Simulation summary

Q: What does DFT-PBE give for a sheet of WMoTe4 (+1.5% uniaxial strain along a shortest lattice vector)?
A: The ionization energy is 4.82 eV.

Task: estimate the HSE06@PBE result for a 2D form of GeBiInTe4 (remark: doubtful).
Answer: ionization energy 5.49 eV

Q: What does DFT-PBE give for a 2D form of zirconium tin sulfide (ZrSnS4) (-0.5% equibiaxial in-plane strain)?
A: The ionization energy is 6.56 eV.

Task: estimate the HSE06@PBE result for a 2D form of GeBrI (+0.5% equibiaxial in-plane strain) (remark: doubtful).
Answer: ionization energy 6.76 eV

Task: estimate the DFT-HSE06 result for a sheet of CrMoO6 (+1% biaxial strain in its plane) (remark: doubtful).
Answer: ionization energy 9.89 eV

Task: estimate the DFT-PBEsol result for a 2D form of In6Se5S (-2.4% equibiaxial in-plane strain).
Answer: ionization energy 6.17 eV

Task: estimate the DFT-PBE result for a sheet of TlBr.
Answer: ionization energy 5.43 eV

Task: estimate the DFT-HSE06 result for a 2D form of AsTeCl.
Answer: ionization energy 6.43 eV

Task: estimate the DFT (LDA) result for a 2D form of thallium oxide (Tl4O3) (+1% equibiaxial in-plane strain).
Answer: ionization energy 4.92 eV

Q: What does DFT-r2SCAN give for a 2D form of BiSb3Se2Te4?
A: The ionization energy is 5.23 eV.

Task: estimate the DFT-PBEsol result for a 2D form of PbSe (lead selenide).
Answer: ionization energy 4.40 eV

Q: What does DFT-r2SCAN give for a 2D form of Ga3As2N?
A: The ionization energy is 4.93 eV.